Within r2SCAN+rVV10, a F interstitial defect in ordered ZnTe0.5Se0.5 [R3m] (remark: may include the filling of a band) is found to have a binding energy of a single interstitial F atom of 2.07 eV.
Within r2SCAN, a F interstitial defect in Y4ZnSi3 [Pmm2] is found to have a binding energy of a single interstitial F atom of 4.92 eV, a relaxation volume Ω_rel of an interstitial fluorine atom of 5.8 Å3 and a net cell magnetic moment change ΔM for one added F atom of -0.12 μ_B.
Interstitial F in Hg2Cd2ZnTe5 [I-4m2] was studied in r2SCAN+rVV10 (remark: may include the filling of a band), where its binding energy of a single interstitial F atom equals 2.24 eV.
Within r2SCAN+rVV10, a F interstitial defect in ordered Hg0.5Cd0.5Te [R3m] is found to have a binding energy of a single interstitial F atom of 2.27 eV, a relaxation volume Ω_rel of an interstitial fluorine atom of -4.7 Å3 and a net cell magnetic moment change ΔM for one added F atom of 0.00 μ_B.
A F interstitial defect in Ti3P-type Nb3Si was studied in r2SCAN, where its binding energy of a single interstitial F atom equals 1.57 eV, its relaxation volume Ω_rel of an interstitial fluorine atom equals 10.6 Å3 and its net cell magnetic moment change ΔM for one added F atom equals 0.00 μ_B.
Within r2SCAN, a F interstitial defect in Nb3Al2C [P4132] is found to have a binding energy of a single interstitial F atom of 1.10 eV, a relaxation volume Ω_rel of an interstitial fluorine atom of 8.9 Å3 and a net cell magnetic moment change ΔM for one added F atom of 0.00 μ_B.
Within r2SCAN, a F interstitial defect in LaMg6Ga2 [P4/mmm] is found to have a binding energy of a single interstitial F atom of 4.43 eV, a relaxation volume Ω_rel of an interstitial fluorine atom of 10.7 Å3 and a net cell magnetic moment change ΔM for one added F atom of 0.00 μ_B.
Within PBEsol, a F interstitial defect in Dy2FeN3 [Immm] (remark: with one N atom pushed out of its site, may include the filling of a band) is found to have a binding energy of a single interstitial F atom of 1.43 eV.